Computed values

We ran r2SCAN+rVV10 on Zn3Te2Se (Cc) and found that its ΔEf is -0.62 eV atom⁻¹. When Ti4C3O (Pm-3m) is calculated with r2SCAN meta-GGA, the ΔEf is -1.47 eV atom⁻¹.